Simulation summary

Task: estimate the PBE result for cubic sodium selenoantimonate (+2.4% isotropic strain within the (001) plane).
Answer: strain energy E<sub>s</sub> 2.592 meV atom⁻¹ and average of the two in-plane principal stresses (tension taken as positive) 0.767 GPa